{"formula": "HCHO adsorbed on Sc/Si-terminated ScSi(010) (axes c < a < b)", "xc": "rev-vdW-DF2", "shortest bond from adsorbate C to surface Sc [Å]": 2.26, "shortest bond from adsorbate O to surface Sc [Å]": 1.96, "C-H bond length within the adsorbate [Å]": 1.13, "C-O bond length within the adsorbate [Å]": 1.37}